Calculated properties

Crystal, Symmetry, System, Method, Remark, Result
SnGeSi2O8, Cmmm, +1.6% isotropic strain within the (001) plane, SCAN, -, theoretical min. direct gap 2.577 eV
CoPd2Ni3, Amm2, -2.4% isotropic strain within the (001) plane, vdW-DF-cx, -, net magnetic moment μ 0.73 μB/atom
Cu4SnSiO8, I-4, -, PBEsol, doubtful, average DOS within approximately ±0.4 eV of the Fermi level 0.682 states/eV per atom; spin polarisation of the electronic states near the Fermi level -38.42 %
InGa2P2As, I-4m2, -, GFN1-xTB (tight binding), -, Voigt–Reuss–Hill shear modulus 32.30 GPa; E_Hill 83.93 GPa; elastic constant C11 116.7 GPa; elastic constant C12 36.65 GPa; elastic constant C13 55.22 GPa; elastic constant C33 99.02 GPa